Calculated properties

crystal  system  theory  remark  nuclear quadrupole interaction constant C_Q(¹¹⁵In) [MHz]
amorphous InGaZnO₄ cooled from the melt at 3 K/ps  In atom (bonded to 6 O; 3.72 Å from the defect) at interstitial H (charge -1; as H on metal; nearest metals Zn at 1.8 Å, In at 1.9 Å, Zn at 2.5 Å, In at 3.4 Å and Zn at 3.5 Å)  LAK on r2SCAN geometries  such values missed their lab check, which had only other elements; a learned potential made the glass; usually not the lowest form at this charge; includes a lasting rearrangement of the glass  -165